Computed values

a bilayer of SnSSe (Se-Sn-S from the bottom) on PtSe2 sliding from AbC AbC to AbC BcA stacking, sites lettered from the bottom, anions in capitals, strained to a common lattice
functional: LDA
remark: not checked against measurements
peak interlayer shear stress (out of AbC BcA stacking): 624 MPa

antiparallel bilayer of MoSi2N4 sliding from AbBcBbA BaAcAaB to AbBcBbA CbBaBbC stacking, site letters run upward through the stack, cations lowercase and anions uppercase
functional: rev-vdW-DF2
remark: not checked against measurements
peak interlayer shear stress (out of AbBcBbA BaAcAaB stacking): 1091 MPa

bilayer of GaSe-type GaInSe2 (Se-In-Ga-Se from the bottom) on GaSe-type GaInSe2 (Se-Ga-In-Se from the bottom) sliding from AbbA BccB to AbbA CaaC stacking, site letters run upward through the stack, cations lowercase and anions uppercase
functional: r2SCAN+rVV10
remark: not checked against measurements; the shear stress is rough
maximum shear stress along the interlayer sliding path: 248 MPa

bilayer of GaSe-type Ga2SSe (Se-Ga-Ga-S from the bottom) on SnS2 sliding from AbC AccA to AbC BaaB stacking, stacking written from the bottom layer up, anion sites capitalized, lattice mismatch fully accommodated by strain
functional: r2SCAN+rVV10
remark: not checked against measurements; the shear stress is rough
maximum restoring shear stress on sliding out of AbC AccA stacking: 314 MPa

bilayer of GaSe-type GaInS2 (S-Ga-In-S from the bottom) on ZrS2 sliding from AbC AccA to AbC BaaB stacking, stacking written from the bottom layer up, anion sites capitalized, lattice mismatch fully accommodated by strain
functional: LDA
remark: not checked against measurements
maximum restoring shear stress on sliding out of AbC AccA stacking: 404 MPa

bilayer of GaSe-type Ga2SSe (S-Ga-Ga-Se from the bottom) on HfS2 sliding from AbC AbbA to AbC BccB stacking, stacking written from the bottom layer up, anion sites capitalized, lattice mismatch fully accommodated by strain
functional: LDA
remark: not checked against measurements
peak interlayer shear stress (out of AbC AbbA stacking): 483 MPa

PtSSe (Se-Pt-S from the bottom) on ZrS2 bilayer sliding from AbC AbC to AbC BcA stacking, stacking written from the bottom layer up, anion sites capitalized, lattice mismatch fully accommodated by strain
functional: LDA
remark: not checked against measurements
τ_max for interlayer sliding out of AbC AbC stacking: 774 MPa

bilayer of GaSe-type In2SSe (S-In-In-Se from the bottom) on InSe sliding from AbbA BaaB to AbbA CbbC stacking, stacking written from the bottom layer up, anion sites capitalized, lattice mismatch fully accommodated by strain
functional: LDA
remark: not checked against measurements
peak interlayer shear stress (out of AbbA CbbC stacking): 450 MPa

a bilayer of GaSe-type GaInS2 (S-Ga-In-S from the bottom) on SnSe2 sliding from AbC AccA to AbC BaaB stacking, sites lettered from the bottom, anions in capitals, strained to a common lattice
functional: LDA
remark: not checked against measurements
maximum restoring shear stress on sliding out of AbC AccA stacking: 288 MPa